Simulation summary

[PET-MAD-S 1.6 (machine-learned potential)] orthorhombic HfNb2WN4 (Pmm2), ε_biax = +1.5% in the (001) plane, all other strains zero: energy relative to the unstrained structure = 8.944 meV/atom, direction-averaged in-plane stress σip (positive for tension) = 8.487 GPa